Computed values

Within r2SCAN, Al at the Σ3(112)[11̄0] symmetric tilt GB in fcc Ir (occupying Ir lattice sites, 5.52 solutes per nm²) is found to have a nearest-neighbour Al–Ir spacing (minimum) of 2.57 Å, a closest Al-Al approach of 2.72 Å, a net Bader charge of the Al solute atom of 2.27 e and an extra boundary-normal displacement of the grains compared with the clean boundary (positive = expansion) of -0.07 Å.

Within RPBE//rev-vdW-DF2, SiIN(CH₃)₂ adsorbate on TaSi₂(101̄2), Si-terminated (remark: the same calculation in rev-vdW-DF2 missed its lab check) is found to have a formation energy relative to CH₄(g), NH₃(g), SiH₄(g), HI(g) and H₂(g) of 0.99 eV.

Within transition-state theory with Eckart tunneling on r2SCAN-D4//ωB97X-D3(BJ), the gas-phase silylation CuI + Si2H6 → Cu(SiH3) + SiH3I (remark: not checked against measurements; overstated, as the saddle lies below the reactants) is found to have a log₁₀ of the rate coefficient in cm³ molecule⁻¹ s⁻¹ at 100 °C in the high-pressure limit of -11.6, a log₁₀ of the rate coefficient in cm³ molecule⁻¹ s⁻¹ at 200 °C in the high-pressure limit of -11.1, a log₁₀ of the rate coefficient in cm³ molecule⁻¹ s⁻¹ at 300 °C in the high-pressure limit of -10.7 and a log₁₀ of the rate coefficient in cm³ molecule⁻¹ s⁻¹ at 400 °C in the high-pressure limit of -10.5.

One CO2 molecule in densified amorphous SiO2 (at one cell's bottleneck, in a ring of 8 Si and 8 O atoms, centred 1.85 Å from the nearest atom of the undisturbed glass, closest contact C to O 2.39 Å) was studied in r2SCAN+rVV10 (remark: the glass is a bond-switching model), where its length of the diffusive jump over the energy barrier equals 1.8 Å, its largest net host-atom displacement for the hop across the barrier equals 0.4 Å, its energy barrier for that single jump from its higher-energy side at coarser settings equals 0.28 eV and its energy barrier for that single jump from its lower-energy side at coarser settings equals 0.76 eV.

An As atom (bonded to 1 H at 1.51 Å, 1 Al at 2.44 Å, 1 Ga at 2.53 Å and 1 In at 2.65 Å; bonded to the added H; 1.4 Å into the In0.5Ga0.5As from the interface) at a regular As-As bond with added H (charge +1; 1.4 Å into the In0.5Ga0.5As from the interface) in a stack of Al₂O₃/As-terminated In₀.₅Ga₀.₅As(001) was studied in PBEsol ΔSCF on HSE06 geometries (remark: atoms' shifts narrowly missed their lab check; one small model of the interface; the alloy is an ordered stand-in), where its As 3d binding energy shift referenced to the average in the interior of defect-free In₀.₅Ga₀.₅As equals 0.46 eV, its As 3d binding energy shift due to initial-state effects, relative to the line averaged over the In₀.₅Ga₀.₅As interior before the defect is introduced equals 0.11 eV and its final-state contribution to the As 3d binding-energy shift relative to the mean line inside defect-free In₀.₅Ga₀.₅As equals 0.35 eV.

Interstitial B in AlSb (F-43m) (in the growth that favours it most, with chemical potentials relative to the elements of 0 eV for B) was studied in r2SCAN+rVV10 with HSE06 band edges (remark: a lower state may be missing; the guest may have taken a host atom's site; not checked against measurements), where its defect formation energy ΔHD,q (q = +1, EF = EV) equals 3.39 eV.

Within r2SCAN ΔSCF on r2SCAN+rVV10 geometries, a C atom (bonded to 2 F, and to O and Ga of the surface) of intact adsorbed CF2 on a-InGaZnO₄ with OH coverage of 6.9 nm⁻² (surface coverage 0.86 nm⁻²) (remark: not checked against measurements; one small patch, and a learned potential made the glass; the surface is metastable, as it has a lower form; a bond of the surface opens) is found to have a ΔEB(C 1s) relative to C bound to 2 F in CF₂(g) of -3.97 eV, a C 1s initial-state shift vs. C bound to 2 F in CF₂(g) of -0.74 eV and a C 1s core-level shift minus its initial-state part, relative to C bonded to 2 F in gas-phase CF₂ of -3.23 eV.

Within ωB97M-V//ωB97X-D3(BJ), gas-phase negative ion formation via e⁻ + SiHClI₂ → SiClI₂ + H⁻ (remark: not checked against measurements) is found to have a 0 K thermochemical limit for the reaction of 2.90 eV.

O_i in a-In-Ga-O (In:Ga = 1:1) (charge -2, as an oxide ion, with O bonded to Ga at 1.84 Å, Ga at 1.88 Å, In at 2.23 Å) was studied in r2SCAN (remark: a learned potential made the glass), where its maximum harmonic wavenumber ν̃_max of the defect atoms, host held fixed equals 657 cm⁻¹ and its Bader charge on that O atom equals -1.31 e.

single F adsorbate per surface cell on the (010) surface of MnP-type PdSi (surface area per cell: 137 Å²) was studied in r2SCAN, where its mean Si-F bond length between added atoms and substrate equals 1.61 Å.

an adlayer of acac on Ru(0001) (1.59 nm² cell, acac: acetylacetonate) was studied in optB88-vdW//rev-vdW-DF2 (remark: not checked against measurements), where its adlayer energy of formation normalized per adsorbate, 0.6 adsorbates per nm², reference gases CH₄, H₂O and H₂ equals 3.51 eV, its adlayer energy of formation normalized per adsorbate, 1.3 adsorbates per nm², reference gases CH₄, H₂O and H₂ equals 3.52 eV, its adlayer energy of formation normalized per adsorbate, 1.9 adsorbates per nm², reference gases CH₄, H₂O and H₂ equals 3.54 eV, its adlayer energy of formation normalized per adsorbate, 2.5 adsorbates per nm², reference gases CH₄, H₂O and H₂ equals 3.72 eV, its adlayer energy of formation normalized per adsorbate, 3.1 adsorbates per nm², reference gases CH₄, H₂O and H₂ equals 3.80 eV and its adlayer energy of formation normalized per adsorbate, 3.8 adsorbates per nm², reference gases CH₄, H₂O and H₂ equals 4.12 eV.

Within PBE0-D3(BJ)//ωB97X-D3(BJ), CoCl(NH₂)⁺ formation from gas-phase CoCl₂(NH₂) (e⁻ + CoCl₂(NH₂) → CoCl(NH₂)⁺ + Cl + 2e⁻) (remark: not checked against measurements; a ground state's spin is unsure) is found to have a 0 K thermochemical limit for the reaction of 11.43 eV.

Interstitial Cr in trigonal Te (P3121) was studied in r2SCAN+rVV10 with HSE06 band edges (remark: an unsure finite-size correction; a lower state may be missing; spin-orbit coupling matters here, and is left out; less sure for a partly filled d or f shell; this method missed its lab check), where its (1+/0) level relative to the valence band maximum equals 0.58 eV and its donor ionization energy (1+/0) equals 0.03 eV.

Within RPBE-D3//r2SCAN+rVV10, HNMe2 adsorbed on bare α-MoO3(010) (coverage 0.77 per nm², intact) (remark: the gap nearly closes, so it's sensitive to the cell and method) is found to have an energy of adsorption, negative when adsorption is favorable of -0.41 eV.

Within RPBE//r2SCAN+rVV10, the reaction SiHCl3(g) → SiCl3* + H* (dissociative adsorption) at two top atoms that surface each other across a trough (bare Si and bare Si) on Si(110) surface with its remaining dangling bonds terminated by H (surface supercell of 1.25 nm²) (remark: not checked against measurements) is found to have a pre-reaction adsorption energy, negative when bound of 0.28 eV and a reaction energy from separated reactants to product of -1.52 eV.

Within r2SCAN+rVV10, the etch step (*Ge)SiI3 + I2(g) → *GeI + SiI4(g) (I2 breaking the last Si-Ge back bond) on H-terminated Ge(111) (one H per surface Ge atom) (in-plane cell area of 1.25 nm²) is found to have a zero-point contribution to the activation barrier measured from the adsorbed reactant of -0.02 eV, a ZPE correction to ETS (referenced to the separated reactants) of -0.01 eV, a zero-point energy correction to the adsorption energy prior to reaction of 0.01 eV and a zero-point vibrational energy (ZPVE) correction to the reaction energy, with reactants and products at infinite separation of 0.01 eV.

C on the N site (CN) in 2H-aluminum nitride (1×10²⁰ cm⁻³ of defects in the -1 charge state, neglecting phonon-carrier scattering) was studied in PBEsol (partly with r2SCAN force constants) + T-matrix and Boltzmann transport (remark: the same calculation in r2SCAN missed its lab check on dopants that give free carriers; the defect's scattering is probably a little low; the change in the bonds probably reaches beyond the atoms calculated), where its defect contribution to the mean phonon scattering rate at 2 THz equals 0.065 ns⁻¹, its defect contribution to the mean phonon scattering rate at 3 THz equals 0.41 ns⁻¹, its defect contribution to the mean phonon scattering rate at 4 THz equals 1.5 ns⁻¹, its defect contribution to the mean phonon scattering rate at 6 THz equals 19 ns⁻¹, its defect contribution to the mean phonon scattering rate at 8 THz equals 21 ns⁻¹ and its defect contribution to the mean phonon scattering rate at 12 THz equals 11 ns⁻¹.

the aqueous cleavage of the Ge-O bond of GeF3-OSiH3 (a cluster model of SiGe's oxide) by H3PO4 (3 further explicit waters, etchant at 1 mol/L, associative path) was studied in LC-ωPBE-D3(BJ)/SMD//B3LYP-D4 (remark: this method missed its lab check; in ωB97M-V/SMD it lies below a neighboring minimum, so is no barrier from that side), where its TS3 free energy referenced to the free reactants (H transfer, 25 °C) equals -42.9 kJ/mol.

Within r2SCAN+rVV10, HfO₂:La (Pca2₁, 6.25% cation-site substitution, 1.56% of O sites vacant for charge balance) (σ = 0, Hf₃₀La₂O₆₃ SQS (one configuration), lowest path found for P reversal of 32 f.u., no constraint on the path) (remark: not checked against measurements) is found to have a barrier height for polarization switching of 43.8 meV per formula unit.

Within PBEsol (partly with r2SCAN force constants) + T-matrix and Boltzmann transport, Cr on B's site in cubic BAs (F-43m) (charge +1, 2 unpaired electrons, no free-carrier scattering) (remark: the same calculation in r2SCAN missed its lab check on dopants that give free carriers; leaves out scattering by the defect's spin or reorientation; rough, as it's largely extrapolated to long waves; from a small supercell, whose images affect the defect strongly) is found to have a phonon thermal conductivity at 300 K and a defect density of 1 × 10²¹ cm⁻³ of 38.9 W/m·K.

a 2-atom Bi cluster on bare Ta-terminated θ-TaN(0001) (lowest in energy among the flat-lying isomers) was studied in PBEsol, where its shortest Bi-Bi bond length in the cluster equals 3.30 Å, its distance to the nearest surface Ta atom equals 2.80 Å, its Σq_Bader over the cluster atoms equals -0.58 e, its cluster net spin magnetic moment from Hirshfeld analysis equals 0.0 Bohr magnetons and its cluster/support interaction energy with the isolated cluster kept at its adsorbed geometry (positive for attraction) equals 7.83 eV.

The reaction [C2H3O2]* + Ru(dmbd)(CO)3 → [C2H3O2]Ru(dmbd)(CO)2* + CO (Ru(dmbd)(CO)3 = tricarbonyl(2,3-dimethylbutadiene)ruthenium) at a full inhibitor layer of acetic acid (bound by AcOH + NH2* → C2H3O2* + NH3; 4.3 per nm²) on a-Si₃N₄ with 4.3 NH₂/nm² and 4.3 NH/nm² (supercell area of 1.16 nm²) was studied in r2SCAN+rVV10 (remark: not checked against measurements; from a constrained structure, not a true saddle; its edge-sharing tetrahedra may be unusually reactive; one patch of a glass that a learned potential made; the slab has a lower form; the true top may be higher), where its ΔETS (vs. separated reactants) equals 1.23 eV and its activation barrier from the adsorbed state equals 1.96 eV.

Within HSE06 on r2SCAN+rVV10 geometries, halite-type AlN with yttrium replacing 8.33% of the host cations (relaxed lattice parameters and positions (zero stress), one Al₄₄Y₄N₄₈ SQS, no configurational averaging) (remark: this method missed its lab check) is found to have a calculated band-gap energy (counting any defect levels) of 4.13 eV.

F on the O site (FO) in sapphire (alumina) (charge state +1, free-carrier scattering neglected, defect concentration 1 × 10²⁰ cm⁻³, directionally averaged) was studied in HSE06 (partly with r2SCAN force constants) + T-matrix and Boltzmann transport (remark: the same calculation in r2SCAN missed its lab check on dopants that give free carriers; the defect's scattering is probably a little low), where its suppression of the phonon thermal conductivity at 300 K equals 6.3 % and its Δ(1/κ) at 300 K equals 1.8 m K/kW.